Simulation summary

With DFT (r2SCAN), we obtain for interstitial Cl at the Frank partial of vacancy type in silicon (Si) (Fd3̄m) (Burgers vector 1/3⟨111⟩, line along ⟨110⟩, fault plane (111), core structure: 5/7 ring, with every atom fourfold, one defect per 15.4 Å of line) a nearest-neighbor distance of Cl at the dislocation core, charge state +1 of 2.22 angstrom, a Löwdin Q(Cl), core site, charge state +1 of -0.07 e, a lowest-energy site to core center distance (q = +1) of 2.7 angstrom and an excess Voronoi cell volume in the defect-free core at its preferred segregation site (charge state +1) of 4.3 %.